First-principles data

Formula & Theory & Remark & Base-10 logarithm of the per-site reverse rate constant in s⁻¹ at 300 °C and unit coverages \\
\hline
breakdown of Zn(C$_2$H$_5$)Cl already adsorbed on molybdenum (110) into ZnCl* and C$_2$H$_5$* & harmonic transition-state theory on RPBE//rev-vdW-DF2 & only an estimate, as no saddle converged; a reactant or product has no intact minimum & -1.6 \\